Simulation summary

1. Ta₂O₅ in the amorphous state, one Kr atom, guest in the most stable position of one cell, its centre 2.34 Å from the nearest atom of the empty glass, nearest guest–host pair Kr–O at 2.70 Å: rev-vdW-DF2 on r²SCAN+rVV10 geometries (remark: not checked against measurements; a learned potential made the glass) E_sol (vs. free gas, < 0 if bound) 1.26 eV
2. zinc-doped TiO₂ in the rutile phase (1 Zn replacing Ti, 1 Zn interstitial, 8-f.u. cell), energetically preferred among the configurations studied, no residual stress, space group No. 8 (Cm), a ≤ b (ideal rutile host axes), monodomain at 0 K with strain held fixed: LDA (remark: the same calculation in r2SCAN+rVV10 missed its lab check; functionals give different forms of the rutile cell; functionals disagree over twofold along one direction; functionals disagree on whether it's polar; the relaxation didn't fully converge; undoped rutile TiO2 comes out much too soft) average static permittivity ⟨εs⟩ 105, total (electronic + ionic) dielectric constant along a 124, static relative permittivity along the b axis 82.5, static εr along c 108
3. 2H-MoTe₂, point defect Coᵢ: r²SCAN+rVV10 with HSE06 band edges (remark: a lower state may be missing) zero-phonon line for electron capture in charge state +1 0.80 eV, E_rel (e⁻ capture at q = +1) 0.11 eV, mean phonon energy ħω for electron capture at q = +1 13 meV, Huang–Rhys factor S (lower bound, electron capture, q = +1) 8.0, classical electron capture barrier for charge state +1 1.15 eV, emission bandwidth at 300 K for electron capture by a center of charge +1 0.18 eV
4. clean (0001) facet of α-phase Al₂O₃, ordered monolayer of the carboxylic acid C7HF5O2 (R-COOH → RCOO* + H*, R = pentafluorophenyl, H* on a surface anion), molecular coverage 3.41 nm⁻², 2 per periodic cell: BEEF-vdW on rev-vdW-DF2 geometries (remark: not checked against measurements) grafting energy per molecule from the vapour onto the ungrafted surface (favourable when negative) -2.58 eV
5. added nitrogen atom in amorphous Al₆₀Ti₄₀, in one cell, at the highest saddle of the easiest endless path, with nearby atoms Al 1.86, Al 1.92, Ti 1.97, Ti 2.00, Ti 2.49 Å away: r²SCAN (remark: a learned potential made the glass) imaginary local-mode frequency of N with the host fixed, lowest of three 165 1/cm, middle of the three N normal-mode frequencies in a rigid host 559 1/cm, highest of the three N vibrational frequencies with host atoms fixed 633 1/cm
6. amorphous SiO₂ with 4.1 OH groups/nm², N atom (in C11H24HfN3; bonded to H, 2 C and Hf; donating an H bond to O) of reacted HfCp(NMe2)3 (turned into C11H24HfN3 (with H from the slab, on O)), surface coverage 0.69 nm⁻²: PBEsol ΔSCF on r²SCAN+rVV10 geometries (remark: not checked against measurements; one small patch, and a learned potential made the glass; the surface is metastable, as it has a lower form; other products may be lower) nitrogen 1s core-electron binding-energy shift relative to N bonded to 2 C and Hf in gaseous HfCp(NMe2)3, averaged over 3 such atoms 1.99 eV
7. Si(110) with a single hydrogen atom chemisorbed on each first-layer silicon atom, etch step (*Si)(*SiH)2Si(OCH3) + HF(g) → (*Si)(*SiH)SiF(OCH3) + *SiH2 (HF breaking the Si-Si chain bond), 1.25 nm² slab model: HSE06-D3(BJ)//r²SCAN+rVV10 with a ωB97M-V cluster correction (remark: not checked against measurements) pre-reaction adsorption energy (negative = favorable) -0.29 eV, product energy relative to the separated reactants -0.32 eV
8. heavily magnesium-doped germanium (Fd-3m, 3.12% of sites substituted, 1.4×10²¹ cm⁻³), periodically repeated neutral dopants, lattice constants fixed at the undoped r2SCAN values, no SOC, L-point conduction band edge: HSE06 on r²SCAN geometries (remark: not checked against measurements) dopant scattering strength for holes 0.40 eV from the band edge at scattering vector 0.78 Å⁻¹, as rms matrix element times cell volume 190 eV Å³
9. reaction H₂O + Si(OH)₃(CH₂F) → CH₃F + Si(OH)₄ in aqueous solution, 1 molar in pure water, molecules treated as undissociated, explicit solvent omitted: ωB97M-V/SMD//B3LYP-D4 (remark: checked against only a few measurements) ΔG of reaction (25 °C) -121.9 kJ mol⁻¹, ΔE_elec of reaction -113.1 kJ mol⁻¹
10. HCO* on Ir(111) at an acac precoverage of 1.9 nm⁻², 1.61 nm² cell, acac: acetylacetonate: rev-vdW-DF2 (remark: this method missed its lab check on clean surfaces) formation energy referenced to gas-phase CH₄, H₂O and H₂ 1.13 eV
11. Al interface diffusion at the Rh(111) ∥ α-quartz SiO₂(0001) CSL interface (O-terminated), 13:4 lattice match, 13.9° rotation, strains of -1.5% and -1.5% in SiO₂: RPBE (remark: the same calculation in r2SCAN missed its lab check; an idealized interface; metastable, as the host can rebuild around the defect) energy of the segregated solute minus that at its most stable site in bulk Rh -2.56 eV
12. bare Pd(111), ordered monolayer of the phosphonic acid C8H19O3P (R-PO(OH)2 → RPO3H* + ½ H2, R = octyl): rev-vdW-DF2 (remark: not checked against measurements; r2SCAN+rVV10's magnetism here may be an artefact; a small difference, which magnifies errors; at one density or more, without spin, though the layer may be magnetic) differential reaction energy per molecule from 3.81 to 4.36 molecules/nm² (negative = favorable) -1.0 eV
13. bare GaN(101̄0) surface, C atom (in C2H6N; bonded to 3 H and N; one of 2 alike) of reacted SiH(NMe2)3 (split into C4H13N2Si (on Ga and N) and C2H6N (on Ga)), surface coverage 1.01 nm⁻²: r²SCAN on r²SCAN+rVV10 geometries (remark: other products may be lower) net Bader charge of the carbon atom in the ground state 0.34 e, QTAIM charge of C in the presence of the core hole, including the hole's charge -0.77 e, gain in QTAIM electron population of the adsorbate due to the core hole (exaggerates the charge transfer) 0.18, max–min spread in initial-state C 1s chemical shifts among like atoms 0.12 eV
14. gaseous Ru(CO)4(SMe2), name: tetracarbonyl(dimethyl sulfide)ruthenium: binary-encounter-Bethe (BEB) theory on G0W0 levels//ωB97X-D3(BJ) (remark: not checked against measurements) electron-impact TICS at 50 eV 26.1 Å², electron-impact TICS at 70 eV 28.1 Å², electron-impact TICS at 100 eV 27.9 Å², electron-impact TICS at 200 eV 22.9 Å², electron-impact TICS at 500 eV 13.8 Å², electron-impact TICS at 1000 eV 8.47 Å²
15. 4H-SiC(0001) that is otherwise covered with H, reaction H(g) + SiH2Cl* → SiH2* + HCl(g) (abstraction by a radical) at a surface Si atom, Si-H at a neighbouring site, 0.98 nm² periodic surface cell: r²SCAN+rVV10 (remark: not checked against measurements) adsorption energy prior to reaction, negative for binding -0.02 eV, E(separated products) − E(separated reactants) -0.21 eV, ΔE_rxn from the separated reactants to the adsorbed products, prior to desorption -0.32 eV, energy cost of desorbing the gaseous product from the surface 0.11 eV
16. GaSb:S (F-43m, N_S = 2.7×10²⁰ cm⁻³, 1.56% of Sb sites), periodic doping, neutral charge state, lattice vectors held at pristine r2SCAN+rVV10 values, SOC off: TASK on r²SCAN geometries (remark: not checked against measurements; the sampled k-points may miss some valleys) EF relative to the CB edge (undoped host, equal number of excess electrons, jellium countercharge) 0.427 eV
17. clean Ru(0001) single-crystal surface, ordered monolayer of the thiol C18H38S (R-SH → RS* + ½ H2, R = octadecyl), molecular coverage 4.54 nm⁻², 2 per periodic cell: rev-vdW-DF2 (remark: this kind of calculation missed its lab check; such changes were mostly too negative) ΔWF upon coating -1.95 eV
18. amorphous indium gallium zinc oxide with an atomic ratio of In:Ga:Zn = 3:2:1, Ga atom (bonded to 4 O; 3.89 Å from the defect) at interstitial H (charge +1; as a hydroxyl; nearest metals Ga at 2.5 Å, In at 2.7 Å, Zn at 2.8 Å, Ga at 3.1 Å and In at 3.1 Å): LAK on r²SCAN geometries (remark: such values missed their lab check; a learned potential made the glass; includes a lasting rearrangement of the glass) ⁷¹Ga C_Q 16.0 MHz
19. monoclinic HfO₂, Ca_Hf-N_O, charge +1, spin 1, on the O site with 3 Hf at a mean 2.08 Å, about C1 symmetry, nucleus: Ca with 6 O at 2.14 to 2.43 Å and 1 N at 2.37 Å, part of the defect, 2.37 Å from the atom with the most spin: HSE06 quadrupole coupling constant e²qQ/h of ⁴³Ca -2.90 MHz, EFG asymmetry parameter η 0.29, integrated spin magnetization in the atom's Voronoi volume 0.021 electrons, p contribution to the site's PAW-sphere spin magnetisation 0.002 electrons, d contribution to the site's PAW-sphere spin magnetisation 0.012 electrons
20. amorphous indium gallium zinc oxide with an atomic ratio of In:Ga:Zn = 1:3:6, O atom (bonded to 1 In, 1 Ga and 1 Zn; 3.98 Å from the defect) at an O vacancy with one H 2.9 Å away (charge -1; as H on metal; the missing O was bonded to 1 Ga and 2 Zn; the metals nearest to the vacant site are Ga at 1.5 Å, Zn at 1.7 Å, Zn at 1.8 Å, Zn at 2.7 Å and Ga at 3.3 Å): LAK on r²SCAN geometries (remark: such values missed their lab check; a learned potential made the glass; metals trap two of the electrons, and in HSE06 such forms are almost never as stable as charge +1) ¹⁷O C_Q 5.08 MHz
21. AlN:Zn,Ti (8.33 and 8.33 cat%, respectively), layered hexagonal structure with the layers fixed flat, wz (0001) in-plane lattice, ε∥ = -2%, 1 SQS, Al₄₀Zn₄Ti₄N₄₈: r²SCAN+rVV10 (remark: not checked against measurements) total energy relative to the wurtzite-structure film 511.0 meV per formula unit
22. zinc-blende InP (F-43m), Be on In's site next to P on In's site, charge 0, Cs symmetry, local vibrational mode: the 2nd highest of 13 found about its light atoms: r²SCAN (remark: further local modes may be missing) harmonic frequency ω 453 1/cm, ω_harm (64-site cell, 1 k-point) 454 1/cm
23. otherwise H-covered AlN(0001), reaction H2(g) + C2H5* → H* + C2H6(g) (exchange with a surface group; the molecule's H atom bonds to the surface group's C atom, and the rest of the molecule stays on the surface) at a surface Al atom, H on three top atoms in four, a neighbouring Al bears H, 1.00 nm² cell: ωB97M-V//r²SCAN+rVV10 (remark: not checked against measurements; a higher saddle may lie on the way) barrier height referenced to the adsorbed state 1.10 eV, transition state energy with respect to the isolated reactants 0.69 eV
24. beta-Si3N4 (P63/m), Hf on Si's site next to a vacancy of N, charge -2, spin 1/2, on the N site with 3 Si at a mean 1.74 Å, about Cs symmetry, nucleus: Hf with 3 N at 2.06 to 2.07 Å, part of the defect and with the most spin: HSE06 (remark: hardly checked against measurements for such a metal; the orbital term is left out, and may be large; the isotropic part lacks core polarization) ¹⁷⁷Hf HFC principal value Aii (lowest in magnitude) -15.0 MHz, ¹⁷⁷Hf principal hyperfine coupling constant (middle by magnitude) 23.0 MHz, hafnium-177 hyperfine interaction tensor eigenvalue farthest from zero -35.2 MHz